DFT results

DFT (PBEsol) gives Ru$_{3}$Ir (P6$_{3}$/mmc) a DOS within ~0.2 eV of E$_{F}$ of 0.850 states/eV per atom.
HISS predicts that BiLiF$_{6}$ (P312) (remark: doubtful) has a hole conductivity effective mass (directional harmonic mean) of 3.340 m_0.
HSE06 hybrid DFT predicts that SbTe$_{5}$ (P2/m) has a DOS within ~0.4 eV of E$_{F}$ of 0.359 states/eV per atom.
HSE06 hybrid DFT predicts that Ga2Al3O8 (C2/m) (+2% biaxial strain in the (010) plane) has a volume of 10 Å³/atom.